## NiCl2 + SiH2Cl2 → NiHCl + SiHCl3 (gas-phase ligand exchange)
ωB97X-D3(BJ) results
r(Ni–H) for the bond formed in the first product: 1.52 Å
BO_Mayer(Ni–H) of the new bond in product 1: 0.96
net atomic charge of Ni in the first product by Hirshfeld partitioning: 0.42 e
distance between the newly bonded Si and Cl atoms in the second product: 2.03 Å
Mayer bond order of the new Si-Cl bond in the second product: 1.22
Hirshfeld (stockholder) charge on the second product's Si atom: 0.35 e